## MnAu5 (Pmmn), spins ferromagnetic
PBEsol results
remark: doubtful: two programs disagree under PBEsol
n at 193 nm: 1.509

## ordered Sn0.8Ge0.2Te (I4)
PET-OMAD-S (machine-learned potential) results
shear modulus (VRH average): 20.20 GPa
E_VRH: 51.39 GPa
c11: 103.0 GPa
c12: 17.50 GPa
c13: -0.62 GPa
c33: 101.0 GPa

## Sc4CSeS2 (Imma), ordered, space group Imma, 46% unlike pairs
HSE06 results
remark: doubtful: it includes the strain energy of another functional's geometry
enthalpy of formation: -1.71 eV/atom

## Pd2NiIn4 (R-3m)
r²SCAN results
V/N: 20.2 Å3/atom